Computed values

compound  system  method  remark  bond length C-H [Å]  bond length C-O [Å]  bond length C-C [Å]  height above the adsorbate-free surface's top heavy atom [Å]
amorphous SiO2 with 4.1 Si-CH3 per nm²  C atom (in a molecule with no bond to the surface; bonded to 2 H, O and C; one of 3 alike) of intact adsorbed (3-aminopropyl)triethoxysilane, coverage 0.69 per nm²  r2SCAN+rVV10  one small patch, and a learned potential made the glass  1.10  1.42  1.51  3.1